Formula  Method  Remark  Result
Si1−xGex (x = 0.78125)/Si1−xGex (x = 0.28125) heterojunction on Si0.875Sn0.125(110)  HSE06 with spin–orbit coupling  -  CBM of Si0.71875Ge0.28125 relative to Si0.21875Ge0.78125 -0.294 eV; VBM of Si0.21875Ge0.78125 relative to Si0.71875Ge0.28125 0.376 eV; calculated energy gap of Si0.21875Ge0.78125 0.875 eV; calculated energy gap of Si0.71875Ge0.28125 0.957 eV
1L-α-In2Se3 (octahedral In down) on an As(01-12) electrode  r2SCAN+rVV10  -  unrelaxed W_sep 0.356 J m-2; vertical distance between the monolayer and the surface 3.29 angstrom; WF of the contact 4.62 eV; ΔE_vac on adding the sheet -0.757 eV
TbNiSb(100) (F-43m) on top of AgCl(100) (Fm-3m)  r2SCAN+rVV10  -  work of interfacial separation 1.46 J m-2; smallest cross-interface atomic separation 2.29 angstrom; interface dipole potential step ΔV -1.82 eV
PaAs(100) (Fm-3m) on top of Ti5Si4(001) (P41212)  r2SCAN+rVV10  -  work of interfacial separation 2.25 J m-2; smallest cross-interface atomic separation 2.41 angstrom; contact potential difference Φ(PaAs) − Φ(Ti5Si4) -0.303 eV
La2TiO5(100) (Pnma)/Ba2NF(10-14) (R-3m) stack  r2SCAN+rVV10 with HSE06 band edges  -  VBM of La2TiO5 relative to Ba2NF -2.28 eV; CBM of La2TiO5 relative to Ba2NF 0.974 eV
PdAs2(100) (Pa-3) on top of ZnGa2Te4(100) (I-4)  r2SCAN+rVV10  -  smallest cross-interface atomic separation 2.41 angstrom; interface dipole potential step ΔV -0.00516 eV
Cmcm LaRh(010) on I4/m Ba2CaWO6(112)  r2SCAN+rVV10  this method failed a lab check: work of separation  work of interfacial separation 1.13 J m-2
Pt3Te4(0001) (R-3m) on top of Ba2Nb5O9(001) (P4/mmm)  r2SCAN+rVV10  -  work of interfacial separation 1.12 J m-2; smallest cross-interface atomic separation 3.36 angstrom; contact potential difference Φ(Pt3Te4) − Φ(Ba2Nb5O9) 2.84 eV
LaRh2(110) (Fd-3m) on top of TiC(100) (Fm-3m)  r2SCAN+rVV10  -  work of interfacial separation 2.93 J m-2; smallest cross-interface atomic separation 1.96 angstrom; contact potential difference Φ(LaRh2) − Φ(TiC) -0.698 eV
Si(001) covered by Ta5Si3  r2SCAN  -  interfacial energy γ 1.63 J m-2
AlGaAs2(110) covered by Ru2Si  r2SCAN  -  interfacial energy γ 0.529 J m-2
vertical ScOBr/PdSe2 heterostructure of monolayers  r2SCAN+rVV10 with HSE06 band edges  -  CBM of ScOBr relative to PdSe2 0.414 eV